DFT results

According to PBEsol, alpha-PbO2-type GeO2 (space group Pbcn) (+1.8% shear strain between [001] and [010]) has an energy relative to the unstrained cell of 1.159 meV/atom and a shear stress of 2.234 GPa. According to rVV10, As2 Pb1 Te4 (space group R-3m, No. 166) (keeping the GeAs2Te4 lattice) has a lowest optical phonon at the zone centre (negative if imaginary) of 42.61 cm⁻¹. According to OFR2, rock salt indium monoarsenide (-4.5% [110] uniaxial strain) has a density of states within about 0.2 eV of the Fermi level of 0.526 states/eV per atom, a mean Fermi velocity of 7.856 10⁵ m/s and a uniaxial stress, positive in tension of -3.698 GPa. At the DD-PBE0 level, Al1 Cu2 In1 Se4 (space group I-4, No. 82) shows a computed smallest direct gap of 1.176 eV.